DFT results

imidazole adsorbed on bare θ-TaN(0001), ending in Ta, coverage 1.12 per nm², intact by r2SCAN+rVV10 (remark: the surface is metastable, as it has a lower form) -> minimum C-Ta distance between adsorbate C and surface Ta 2.31 Å, minimum N-Ta distance between adsorbate N and surface Ta 2.06 Å, largest change in d(C–C) from the free to the adsorbed molecule 0.164 Å, largest change in C–N bond distance upon adsorption 0.135 Å, largest change in C–H bond distance upon adsorption 0.035 Å